rev-vdW-DF2 predicts that Ru(C2H5)Cl(CO)3(ads) → Ru(C2H4)Cl(CO)3(ads) + H(ads) on the Ru(0001) surface (remark: this method missed its lab check; a ligand is bound by another atom than usual; further bonds break past the saddle) has an activation barrier from the adsorbed reactant of 1.03 eV.

rev-vdW-DF2 gives dissociation of adsorbed CH3CH2CH2 into adsorbed CH3CHCH2 and an adsorbed H atom on Ni-terminated δ-Ni2Si(100) (axes b < a < c) (remark: this method missed its lab check) an activation barrier from the adsorbed reactant of 0.15 eV.

r2SCAN+rVV10//rev-vdW-DF2 predicts that surface decomposition of AlBr2* to AlBr* + Br* on the Al termination of Al3Ta(110) (remark: the same calculation in rev-vdW-DF2 missed its lab check) has an activation barrier from the adsorbed reactant of 0.70 eV.

RPBE//rev-vdW-DF2 predicts that acac loss from adsorbed AlH(acac), giving AlH* + acac*, on Mo(110) (acac: acetylacetonate) (remark: DFT didn't follow the whole path) has an activation barrier from the adsorbed reactant of 0.62 eV.

rev-vdW-DF2 gives CH3NHCH(ads) → CH3NHC(ads) + H(ads) on the Ir(111) surface (remark: this method missed its lab check) an activation barrier from the adsorbed reactant of 0.78 eV.

RPBE//rev-vdW-DF2 gives splitting of adsorbed CO into adsorbed carbon and adsorbed O on Al-terminated Al3Ti(110) an activation barrier from the adsorbed reactant of 1.04 eV and an energy of the transition state relative to the gas-phase reactant of 0.23 eV.

optB88-vdW//rev-vdW-DF2 predicts that dissociation of adsorbed SiCl2CH2CHCH2 into adsorbed SiClCH2CHCH2 and an adsorbed Cl atom on Si-terminated PtSi(011) (axes b < a < c) (remark: the same calculation in rev-vdW-DF2 missed its lab check) has an activation barrier from the adsorbed reactant of 0.11 eV.

r2SCAN+rVV10//rev-vdW-DF2 gives the reaction HCl* → Cl* + H* on Al-terminated θ-CuAl2(001) precovered with 5.5 Cl per nm² (slab area 1.46 × 10⁻¹⁴ cm² per cell) (remark: the same calculation in rev-vdW-DF2 missed its lab check on clean surfaces' barriers; an adsorbed state may be short-lived) an activation barrier from the adsorbed reactant of 0.57 eV.